DFT results

Compound  Space group  Method  Result
Au₈GaSb₂  C2/m  r2SCAN  interband ε2 (0.5 eV) 103; interband ε2 (0.75 eV) 62; interband ε2 (1 eV) 52; interband ε2 (1.25 eV) 44; interband ε2 (1.5 eV) 34; interband ε2 (2 eV) 20
ytterbium oxyselenide (Yb₂O₂Se)  P-3m1  r2SCAN  interband ε2 (3 eV) 0.50; interband ε2 (5 eV) 2.6
Ta₄Nb₅Pt₂  C2/m  r2SCAN  interband ε2 (3 eV) 16; interband ε2 (5 eV) 15
Ta2Mn3Al  P63/mmc  r2SCAN  interband ε2 (0.5 eV) 77; interband ε2 (0.75 eV) 56; interband ε2 (1 eV) 44; interband ε2 (1.25 eV) 37; interband ε2 (1.5 eV) 34; interband ε2 (2 eV) 28
Ca₄MgIn  C2/m  r2SCAN  interband ε2 (3 eV) 4.2; interband ε2 (5 eV) 2.6
CaPdGa₂Al  Imm2  r2SCAN  interband ε2 (3 eV) 11; interband ε2 (5 eV) 5.7
Ba₃ScTi₂O₉  P-3m1  r2SCAN  interband ε2 (0.5 eV) 4.5; interband ε2 (0.75 eV) 1.2; interband ε2 (1 eV) 0.49; interband ε2 (1.25 eV) 0.10; interband ε2 (1.5 eV) 0.04; interband ε2 (2 eV) 0.07
La₅Ru₂Ga  I4/mcm  r2SCAN  interband ε2 (0.5 eV) 56; interband ε2 (0.75 eV) 60; interband ε2 (1 eV) 51; interband ε2 (1.25 eV) 40; interband ε2 (1.5 eV) 34; interband ε2 (2 eV) 26
LaZnGa₄  Cmcm  r2SCAN  interband ε2 (3 eV) 15; interband ε2 (5 eV) 5.9
TiTaMo  Cm  r2SCAN  interband ε2 (0.5 eV) 112; interband ε2 (0.75 eV) 75; interband ε2 (1 eV) 53; interband ε2 (1.25 eV) 37; interband ε2 (1.5 eV) 29; interband ε2 (2 eV) 22
Mg₅Ag₂Ga  Pbam  r2SCAN  interband ε2 (3 eV) 6.6; interband ε2 (5 eV) 1.5
Ti₂Nb₅Ru  Pbam  r2SCAN  interband ε2 (3 eV) 19; interband ε2 (5 eV) 14
Y₂MgFe₂  P4/mbm  r2SCAN  interband ε2 (3 eV) 11; interband ε2 (5 eV) 4.3
Ni₇Zn₆Ge₂  Fd-3m  r2SCAN  interband ε2 (0.5 eV) 110; interband ε2 (0.75 eV) 75; interband ε2 (1 eV) 39; interband ε2 (1.25 eV) 20; interband ε2 (1.5 eV) 14; interband ε2 (2 eV) 11
Y₃Ir₂PdIn₃  P-62m  r2SCAN  interband ε2 (0.5 eV) 59; interband ε2 (0.75 eV) 50; interband ε2 (1 eV) 34; interband ε2 (1.25 eV) 27; interband ε2 (1.5 eV) 21; interband ε2 (2 eV) 14
Mg₂Pd₇Sb₂  Imm2  r2SCAN  interband ε2 (3 eV) 8.1; interband ε2 (5 eV) 6.0
niobium arsenide (NbAs)  P-6m2  r2SCAN  interband ε2 (3 eV) 20; interband ε2 (5 eV) 13
Ba2In5Ga3  P-4m2  r2SCAN  interband ε2 (0.5 eV) 53; interband ε2 (0.75 eV) 38; interband ε2 (1 eV) 27; interband ε2 (1.25 eV) 30; interband ε2 (1.5 eV) 29; interband ε2 (2 eV) 26
SnSb₁₁  P3m1  r²SCAN+rVV10  interband ε2 (0.5 eV) 72; interband ε2 (0.75 eV) 34; interband ε2 (1 eV) 58; interband ε2 (1.25 eV) 65; interband ε2 (1.5 eV) 63; interband ε2 (2 eV) 51
Ca₂Au₃Al₂  Cmcm  r2SCAN  interband ε2 (0.5 eV) 103; interband ε2 (0.75 eV) 59; interband ε2 (1 eV) 38; interband ε2 (1.25 eV) 26; interband ε2 (1.5 eV) 19; interband ε2 (2 eV) 9.9
ScZr₂AuN  P4/mmm  r2SCAN  interband ε2 (0.5 eV) 16; interband ε2 (0.75 eV) 15; interband ε2 (1 eV) 23; interband ε2 (1.25 eV) 21; interband ε2 (1.5 eV) 17; interband ε2 (2 eV) 22
SrPdGaSn  R3m  r2SCAN  interband ε2 (0.5 eV) 25; interband ε2 (0.75 eV) 18; interband ε2 (1 eV) 17; interband ε2 (1.25 eV) 18; interband ε2 (1.5 eV) 22; interband ε2 (2 eV) 9.9
Sc₃Ru₃Ge₂Si  P-62m  r2SCAN  interband ε2 (3 eV) 21; interband ε2 (5 eV) 9.4
TaIr₄Al₃  P4/mmm  r2SCAN  interband ε2 (3 eV) 13; interband ε2 (5 eV) 11
La₂Pd₄Ga₃Sb  P-4m2  r2SCAN  interband ε2 (3 eV) 7.8; interband ε2 (5 eV) 7.0
ThCr2Si2-type YbIr₂Si₂  -  r2SCAN  interband ε2 (3 eV) 9.5; interband ε2 (5 eV) 8.3
SrGa₃Sn  Imm2  r2SCAN  interband ε2 (0.5 eV) 29; interband ε2 (0.75 eV) 19; interband ε2 (1 eV) 19; interband ε2 (1.25 eV) 22; interband ε2 (1.5 eV) 21; interband ε2 (2 eV) 25
ErCo2Ge2  I4/mmm  r2SCAN  interband ε2 (0.5 eV) 58; interband ε2 (0.75 eV) 30; interband ε2 (1 eV) 23; interband ε2 (1.25 eV) 18; interband ε2 (1.5 eV) 14; interband ε2 (2 eV) 13
Ca₃PdGa₃  C2/m  r2SCAN  interband ε2 (3 eV) 5.5; interband ε2 (5 eV) 5.6
Mg₂RhGeSi  C2/m  r2SCAN  interband ε2 (3 eV) 17; interband ε2 (5 eV) 7.5
Ta5Nb6Rh  Cmmm  r2SCAN  interband ε2 (3 eV) 16; interband ε2 (5 eV) 18
AgSbSe2  I41/amd  r2SCAN  interband ε2 (3 eV) 17; interband ε2 (5 eV) 5.7